Calculated properties

Ga6NPAs4 (Pm) by MACE-MPA-0 (machine-learned potential) => volume 21 Å³/atom
strontium tin hafnium oxide Sr3SnHf2O9 (P4/mmm), at 1.5 GPa by PBEsol => volume 14 Å³/atom